* B6Y (Pm-3m), point defect Sn(Y), 1 in every 8 substituted: DFT (r2SCAN) density of electronic states g(E) within roughly 0.4 eV on either side of the Fermi level 0.122 states/eV per atom
* CaCoGe2Ni (I-4m2): HSEsol density of electronic states g(E) within roughly 0.4 eV on either side of the Fermi level 0.377 states/eV per atom, near-EF spin polarization 1.34 %, largest local magnetic moment (spin contribution) 1.645 μB
* Ti4Si3Ge (P2/m), neutral Ge vacancy, 32-atom cell: optB88-vdW density of electronic states g(E) within roughly 0.4 eV on either side of the Fermi level 0.678 states/eV per atom
* Cu4RuTa (F-43m): HSE03 density of electronic states g(E) within roughly 0.4 eV on either side of the Fermi level 0.469 states/eV per atom